Computed values

formula	symmetry	case	theory	remark	result
heavily doped Si (Fd-3m) with Zn substituting for 1.56% of the host atoms (7.7×10²⁰ cm⁻³)	-	neutral dopants arranged periodically, fixed undoped r2SCAN cell, without spin-orbit interaction	TASK on r²SCAN geometries	not checked against measurements; the band is ill-defined at some k-points; the mass is rough, as the band is strongly mixed	v_doped/v_undoped (band velocity at the Fermi surface, supercell folding corrected) 0.91
InGaZnO4	P2/m	Mg_Zn-V_Zn complex, no cation disorder, net spin moment per supercell 1 μB in charge state +1 and 0 μB in charge state 0	HISS + one-dimensional multiphonon theory with HSE06 coupling	one charge is never the lowest (negative U); from an extrapolated curve; near or past the s-wave limit, so it only shows fast capture; such values missed their lab check badly, and real capture can be far faster	direct non-radiative multiphonon capture cross-section for holes at 300 K, defect initially in charge state 0 2.4e-14 cm²
amorphous In-Ga oxide (In:Ga = 1:2)	-	O atom (bonded to 1 In and 2 Ga; 2.78 Å from the defect) at an O vacancy (charge 0; the missing O was bonded to 1 In and 3 Ga; nearest metals Ga at 1.6 Å, Ga at 1.7 Å, Ga at 2.3 Å, In at 2.7 Å and Ga at 3.2 Å)	LAK on r²SCAN geometries	such values missed their lab check; a learned potential made the glass	oxygen-17 quadrupolar coupling C_Q 5.35 MHz
gaseous ZrF4(NCMe)	-	name: (acetonitrile)tetrafluorozirconium	PBE0-D3(BJ)//ωB97X-D3(BJ)	not checked against measurements; the ion may have a lower form	EA_ad (rearranged anion structure) 0.78 eV
Ce-substituted rutile GeO2 (P42/mnm) ([Ce] = 7.5×10²⁰ cm⁻³, 2.08% of Ge sites)	-	periodic charge-neutral dopants, lattice of the undoped crystal from r2SCAN, site point group mmm, no spin-orbit coupling	LAK on r²SCAN geometries	not checked against measurements; another form is close in energy, and other methods may prefer it	energy shift of the top of the valence band on doping, with the cores of the host atoms lined up 0.008 eV; valence-band-edge spectral weight after doping 97 %; Ce contribution to the valence band maximum 0.0 %; EC(doped) − EC(undoped) with the host cores aligned 0.138 eV; CBM spectral weight 94 %; CBM weight on Ce 0.1 %
α-Al2O3	R-3c	C on Al's site next to C on O's site, charge 0, spin 1/2, about C1 symmetry, nucleus: O with 1 C at 1.37 Å and 3 Al at 2.00 to 2.16 Å, 2.36 Å from the atom with the most spin	r²SCAN on HSE06 geometries	-	¹⁷O quadrupole coupling constant -8.62 MHz; N↑ − N↓ in the atom's Voronoi cell 0.030 electrons
OH-covered monoclinic HfO2(-111) (2.3 terminal OH nm⁻², 2.3 bridging OH nm⁻²)	-	band of the bend of OH bonded to two Hf (the lower in wavenumber of 2 such; 3 modes per cell) at the reacting site before the step O-H* + TiCl4 → O-TiCl3* + HCl, slab model with a cell area of 1.3 nm²	r²SCAN+rVV10	such values missed their lab check in r2SCAN+rVV10	lowest harmonic frequency in the band 923 cm-1; highest harmonic frequency in the band 944 cm-1
cubic Y2O3	-	Zr_Y-V_Y complex, charge -1, spin 1/2, on the Y site with 6 O at a mean 2.28 Å and the Y site with 6 O at a mean 2.28 Å, about C1 symmetry, nucleus: O with 4 Y at 2.26 to 2.37 Å, 2.76 Å from the atom with the most spin	PBEsol on HSE06 geometries	this charge is never the stable one	isotropic part of the ¹⁷O hyperfine tensor -4.83 MHz; anisotropic part b of the ¹⁷O hyperfine interaction (A∥ = a_iso + 2b) -13.0 MHz; ¹⁷O quadrupole coupling constant -0.99 MHz; N↑ − N↓ in the atom's Voronoi cell 0.085 electrons
CH3O on EtCp-precovered Ir(111) (1.9 EtCp/nm²)	-	periodic surface cell of 1.61 square nanometres	optB88-vdW//rev-vdW-DF2	the same calculation in rev-vdW-DF2 missed its lab check on clean surfaces	E_form (ref. CH4(g), H2O(g), H2(g)) 1.02 eV
Ni2Si	Pnma	Fe_Ni center, energetically preferred site among the inequivalent ones	r²SCAN	not checked against measurements	solution energy of Fe relative to bulk Fe and bulk Ni 0.64 eV
fluorinated wurtzite ZnO(10-10) (F coverage 11.9 nm⁻²)	-	surface Zn atom (bonded to 3 F and O, and to Cl of the adsorbate; 1.3 Å below the adsorbate-free surface's top heavy atom) beside reacted TaCl5 (split into Cl4Ta (on F, O and Zn) and Cl (on Zn)), adsorbed at a surface density of 0.75 × 10¹⁴ per cm²	r²SCAN on r²SCAN+rVV10 geometries	the surface is metastable, as it has a lower form; other products may be lower	Bader charge on Zn in the ground state 1.38 e; Bader charge on Zn in the core-hole state, including the charge of the hole 1.97 e
reaction SiH3CH3* → CH3* + SiH3* on Co/Si-terminated CoSi(100) precovered with 3.2 Me-amd per nm²	-	1.56 nm² cell, Me-amd: N,N'-dimethylacetamidinate	harmonic transition-state theory on optB88-vdW//rev-vdW-DF2	the same calculation in rev-vdW-DF2 missed its lab check on clean surfaces' barriers; the layer has a lower arrangement that the search missed	log10 of the site-normalized backward rate constant in s⁻¹ at unit coverages, 300 °C 0.3; decadic logarithm of the reactive sticking coefficient at 300 °C in the absence of blocking by the layer -12.0
hexagonal La2O3	-	N_O-H_i complex, charge +1, spin 1/2, on the O site with 6 La at a mean 2.73 Å, about C1 symmetry, nucleus: O with 4 La at 2.39 to 2.49 Å and 1 H at 2.41 Å, 3.02 Å from the atom with the most spin	HSE	this charge is never the stable one	spin-up minus spin-down p occupation in the atom's PAW sphere 0.025 electrons
α-quartz SiO2	-	Mg_Si-Sn_Si complex, charge -1, spin 1/2, about C1 symmetry, nucleus: Si with 4 O at 1.60 to 1.63 Å, 3.37 Å from the atom with the most spin	r²SCAN on HSE06 geometries	HSE06, which gave the structure, may spread the hole too far	N↑ − N↓ in the atom's Voronoi cell 0.003 electrons
amorphous In-Ga oxide (In:Ga = 2:1)	-	O atom (neighbours In at 2.17 Å (which has 5 O), In at 2.18 Å (6 O), In at 2.18 Å (5 O), In at 2.29 Å (6 O)), defect-free, quenched sample 7, 1 eV broadening, energy scale calibrated to ZnO's measured peak	r²SCAN with half a core hole	not checked against measurements; a learned potential made the glass	σ_peak (O K-edge absorption, 1st of 2 peaks) 1.49 Mb; O K-edge XANES peak height (absolute cross section, 2nd of 2 peaks) 1.01 Mb
reaction Ru(CH2CHCH2)2(cod)* → Ru(CH2CHCH2)(cod)* + CH2CHCH2* on Ru(0001) precovered with 7.5 O per nm²	-	1.59 nm² cell, cod: 1,5-cyclooctadiene	optB88-vdW//rev-vdW-DF2	the same calculation in rev-vdW-DF2 missed its lab check on clean surfaces' barriers; any barrier to entering the layer is left out; the saddle is mainly another motion than the bond's breaking	transition-state energy relative to the gas-phase reactant -0.52 eV
TaN	P-6m2	Ga solute, rich limits from the elemental reference phases or the onset of spontaneous vacancy formation, neglecting secondary compound phases	PBEsol on r²SCAN geometries	the same calculation in r2SCAN missed its lab check; may not be converged with the cell's size; this route is in doubt	activation energy for N-vacancy-mediated diffusion at equilibrium under Ta-rich conditions, referenced to the most stable site 7.16 eV; equilibrium Ea for N-vacancy-assisted diffusion from the ground-state site, N-rich 15.16 eV
free-standing (011) slab of polar orthorhombic (Pca21) Hf0.5Zr0.5O2 with 8 cation layers	-	polarization along c, Hf and Zr on alternating planes, (1×2) surface cell of 75 Å² with 3 OH⁻ bound to the positive side and 3 H⁺ to the negative side	one-shot HSE06 on r²SCAN+rVV10 orbitals and geometries	not checked against measurements; includes the effect of the field from its faces' net charge; the bare film is only metastable; it may have no barrier to the lower form; only metastable	H2O adsorption energy per pair of charges placed on the faces, relative to the clean slab (negative if exothermic) -2.207 eV
Mo(110) + 0.5 ML O (3-fold hollow, 2×1)	-	one impact of a neutral 25 eV Ar atom, incident along the normal, on a line that passes 0.97 Å from Mo 0.1 Å below the top and 1.70 Å from Mo at the top, slab at 0 K, depths below the host's highest atom, negative above it	r²SCAN molecular dynamics	one trajectory, not a mean	distance from the impinging particle to its closest neighbor after 1.2 fs of simulation time 3.75 Å; distance from the impinging particle to its closest neighbor after 7.1 fs of simulation time 3.28 Å; distance from the impinging particle to its closest neighbor after 13 fs of simulation time 2.88 Å; distance from the impinging particle to its closest neighbor after 19 fs of simulation time 2.33 Å; distance from the impinging particle to its closest neighbor after 25.4 fs of simulation time 1.80 Å; distance from the impinging particle to its closest neighbor after 30.2 fs of simulation time 1.64 Å
adsorbate-free Ta(110) surface	-	ordered monolayer of the sulfonic acid C18H38O3S (R-SO3H → RSO3* + ½ H2, R = octadecyl), molecules packed at 3.72 per nm², 2 to a cell	BEEF-vdW on rev-vdW-DF2 geometries	not checked against measurements	monolayer formation energy per molecule from the uncoated substrate and the vapor (negative values favorable) -3.48 eV; work function of the bare surface 5.00 eV
4H-SiC	P63mc	B_C-V_Si complex, Si at the h site, C at the k site, total moment 1 μB for q = 0 and 2 μB for q = -1, metastable geometry for q = 0	HISS	the same atoms are lower as another defect; may be a broken-symmetry spin state; this method missed its lab check	transition level ε(0/-1) measured from the VBM 1.53 eV; transition level ε(0/-1) measured down from the CBM 2.15 eV
bond cleavage in adsorbed CH3NH yielding CH2NH* + H* on the Mo/Si termination of tetragonal MoSi2(110)	-	-	RPBE//rev-vdW-DF2	not checked against measurements	energy of reaction with all species adsorbed separately 0.27 eV
non-defective Hf-O bond near the HfSiO4-on-Si(001) interface	-	1.4 Å into the amorphous HfSiO4 from interface 1, the upper (001) face of Si against HfSiO4, total charge 0, reaction: Hf-O + H2O → Hf-OH + H-O	HISS + transition-state theory with a kT/h prefactor	one path at one site in one model; the bonds that change differ from those named; not checked against measurements	log10 of the forward rate constant (s⁻¹) from the ZPE-corrected barrier at 125 °C -7.6; log10 of the forward rate constant (s⁻¹) from the ZPE-corrected barrier at 400 °C 1.0; log10 of the ZPE-corrected reverse rate constant in s⁻¹ at 125 °C 8.3; log10 of the ZPE-corrected reverse rate constant in s⁻¹ at 400 °C 10.4
additional B atom in a-Ti35Si22N43	-	mean across supercells, quantum tunneling not included	r²SCAN + harmonic transition-state theory	not checked against measurements; a most stable site has a host atom moved to another place, and a lower one may have been missed; an unconverged hop may be higher; for H in metallic glasses such barriers are mostly above the measured ones; a learned potential made the glass; may be off by several orders of magnitude	decimal logarithm of diffusivity D in m²·s⁻¹ at T = 25 °C -46.1; decimal logarithm of diffusivity D in m²·s⁻¹ at T = 100 °C -38.1; decimal logarithm of diffusivity D in m²·s⁻¹ at T = 400 °C -24.1